HISS predicts that MgCdGa4O8 (No. 216) has a theoretical direct band gap of 5.086 eV. SevenNet-0 (machine-learned potential) gives TaCo4Al5 (No. 123) a Hill-averaged shear modulus G_H of 55.55 GPa, a Young's modulus E in the Hill approximation of 152.8 GPa, a C11 of 243.3 GPa, a C12 of 181.5 GPa, a C13 of 184.1 GPa and a C33 of 251.7 GPa. HSE06 predicts that Mg2ScSn (No. 123) (-1.2% biaxial strain in the (001) plane) has an atomic volume of 21.3 Å³/atom. HSE06 gives Rb2LaBiTe2S2 (P2/m) a heat of formation of -1.27 eV per atom. DD-r2SCANH gives Ga3AlPAs3 (R3m) a theoretical E_gap of 1.93 eV. PBEsol gives Cd2HgS2Se (No. 44) a θ_D from the mean sound velocity of 186.0 K. r2SCAN gives ScPdAg (No. 63) (+4.5% shear strain between [010] and [100]) a mean nearest-neighbour distance of 2.779 Å, a minimum first-shell coordination distance d_min of Ag of 2.794 Å and a longest center-to-vertex distance in the Ag coordination polyhedron of 3.503 Å. PBEsol gives Ta2CO (No. 123) a density of states N(E) averaged over approximately E_F ± 0.2 eV of 0.472 states/eV per atom and a mean Fermi speed of 6.379 10⁵ m/s. HSE06 gives Ba5Bi2OTe (No. 123) a cell parameter a of 5.241 Å, a c-axis length of 12.90 Å, a ρ of 5.849 g/cm3 and a mean nearest-neighbour distance of 3.172 Å. HSEsol gives Sr2TiRuO6 (No. 225) a net magnetization of 0.20 μB/atom. DD-r2SCANH+SOC gives Ba2TiPtO6 (No. 225) (on the lattice of Ba2ZrPtO6) a theoretical E_gap of 2.09 eV. r2SCAN+SOC gives Y6BiO12 (No. 148) (-2.4% uniaxial strain along [0001], other dimensions held) a density of states N(E) averaged over approximately E_F ± 0.4 eV of 0.552 states/eV per atom, a strain energy E_s of 6.777 meV atom⁻¹ and a uniaxial stress (+ tensile, − compressive) of -6.662 GPa. PET-OMat-S (machine-learned potential) predicts that Gd2B (No. 166) has a Hill-averaged shear modulus G_H of 11.57 GPa, a Young's modulus E in the Hill approximation of 31.22 GPa, a C11 of 70.77 GPa, a C12 of 27.66 GPa, a C13 of 25.09 GPa and a C33 of 35.28 GPa. r2SCAN predicts that Mg2Cd3Se5 (No. 166) (on the lattice of Mg2Cd3S5) has a theoretical E_gap of 0.60 eV. HSE06 gives Ti4Ga3Hg (I4/mmm) an atomic volume of 16.2 Å³/atom. rVV10 predicts that SnSO (No. 18) has a wavenumber of the lowest-lying optical phonon at the Brillouin zone centre (negative if imaginary) of 47.98 cm^-1. PBEsol predicts that KAlSe2 (No. 140) has a Hill-averaged shear modulus G_H of 17.10 GPa, a Young's modulus E in the Hill approximation of 42.31 GPa, a C11 of 44.82 GPa, a C12 of 14.43 GPa and a C13 of 10.10 GPa. PET-OMAD-S (machine-learned potential) predicts that MoTaW4 (Cmmm) (remark: without LO-TO splitting) has a highest Γ-point phonon frequency of 227 cm^-1. HISS gives Sc2H2IBr3 (P3m1) a theoretical direct band gap of 3.470 eV. PBEsol predicts that Pt4ZnCuAl2 (No. 65) has a ρ of 14.46 g/cm3, a mean nearest-neighbour distance of 2.646 Å, a cell parameter a of 5.630 Å, a b of 6.975 Å, a c-axis length of 5.634 Å and a ⟨d_NN⟩ (Pt site, 12-fold coordination) of 2.703 Å. r2SCAN predicts that Y3SeP2 (Immm) has a heat of formation of -2.03 eV per atom. PET-OMAD-S (machine-learned potential) predicts that Hg2Zn2S3Te (P3m1) has a heat of formation of -0.37 eV per atom. GAM predicts that ZnPbSn2P3Sb (No. 1) (-1% biaxial strain in the (100) plane) has a wavenumber of the lowest-lying optical phonon at the Brillouin zone centre (negative if imaginary) of 54.42 cm^-1. r2SCAN predicts that Ni2InF8 (No. 12) (remark: not the ground state) has a density of states N(E) averaged over approximately E_F ± 0.4 eV of 0.289 states/eV per atom, a DOS spin polarization near E_F of -89.90 % and a maximum local spin moment of 2.012 μB.